DFT results

DFT-HSE06 gives a regular Si-Si bond with added H and OH near the interface of SiO2 on Si0.5Ge0.5(001) strained to Si (1.6 Å into the Si0.5Ge0.5 from interface 1) (remark: one site in one model; shallow levels aren't counted; a lower structure may be missing; its depth differs with its charge) a stable charge state q for EF anywhere in the Si0.5Ge0.5 band gap of 0.00 e.